## amorphous InGaZnO4 with a low mass density of 5.53 g cm⁻³, O atom (bonded to 2 In and 1 Ga; 2.53 Å from the defect) at an O vacancy holding one H (charge -1; as H on metal; the missing O was bonded to 1 In and 2 Ga; nearest metals Ga at 1.6 Å, In at 2.1 Å, Ga at 2.5 Å, Zn at 3.4 Å and In at 3.5 Å)
r2SCAN results
remark: not checked against measurements; a learned potential made the glass; metals trap two of the electrons, and in HSE06 such forms are almost never as stable as charge +1; includes a lasting rearrangement of the glass; without the cell's charged background, about 0.2 eV higher per unit of positive charge; with the core hole its sign may differ
initial-state O 1s binding energy relative to the average for oxygen in the defect-free film: -0.41 eV
change in the atom's initial-state O 1s binding energy on introducing the defect: -0.17 eV